Formula & Space group & Theory & Remark & E_f [eV per atom] \\
\hline
Fe2 Ni9 Sn1 & P4/mmm & mBEEF & doubtful: it includes the strain energy of another functional's geometry & -0.15 \\